According to r2SCAN meta-GGA, the (0 1 0) face of InGaAl2Sb4 in Cm (11.0 Å film) (remark: doubtful: it includes the strain energy of another functional's geometry) has a surface energy γ of 0.56 J m⁻².
According to SevenNet-0 (machine-learned potential), the (11-20) face of In2GaSb3 in P3m1 (9.0 Å film) has a surface energy γ of 0.32 J m⁻².